Calculated properties

RhBe (Pm-3m) was studied in r²SCAN, where its V/N equals 10.6 Å³/atom.
Within r²SCAN, hexagonal Cr₃AlC₂ (#194) is found to have a V/N of 10.9 Å³/atom.
Within r²SCAN, Ba2MnZn2As2O2 (I4/mmm) is found to have a V/N of 19.3 Å³/atom.
Within r²SCAN, Cu3Zn (P-6m2) is found to have a V/N of 11.9 Å³/atom.